Computed values

- surface reaction of acac ligands with adsorbed H2O to adsorbed Hacac and OH on Ru(10-15), Hacac: acetylacetone (enol), acac: acetylacetonate: rev-vdW-DF2 O–H distance in the transition state, breaking bond 1.23 Å, O-H bond length in the transition state (forming bond) 1.22 Å, transition-state imaginary-mode wavenumber with immobile slab atoms, sign dropped 804 cm^-1, transition-state net Bader charge of the adsorbate -0.96 e, ZPE correction to Ea,fwd -0.09 eV
- the reaction H2O* + I* → HI* + OH* on Al-terminated γ-TiAl(110): rev-vdW-DF2 O–H distance in the transition state, breaking bond 1.43 Å, H-I bond length in the transition state (forming bond) 1.80 Å, transition-state imaginary-mode wavenumber with immobile slab atoms, sign dropped 388 cm^-1, transition-state net Bader charge of the adsorbate -0.93 e, ZPE correction to Ea,fwd -0.15 eV
- CH3C(CH3)OH* → CH3C(CH3)O* + H* on Ni(111): rev-vdW-DF2 O–H distance in the transition state, breaking bond 1.39 Å, transition-state imaginary-mode wavenumber with immobile slab atoms, sign dropped 1232 cm^-1, transition-state net Bader charge of the adsorbate -0.30 e, ZPE correction to Ea,fwd -0.21 eV
- CHCOH* → CHCO* + H* on Cu(111): rev-vdW-DF2 (remark: a much lower path may exist) O–H distance in the transition state, breaking bond 1.16 Å, transition-state imaginary-mode wavenumber with immobile slab atoms, sign dropped 671 cm^-1, transition-state net Bader charge of the adsorbate -0.20 e, ZPE correction to Ea,fwd -0.23 eV